Computed values

TaWC2 (P4/mmm), +2.4% biaxial strain in the (100) plane | PBE | calculated band gap 0.00 eV
MoTe2, sheet, +4.5% uniaxial strain in its plane, at right angles to a shortest lattice vector | HSE06@PBE | VBM depth below vacuum 4.99 eV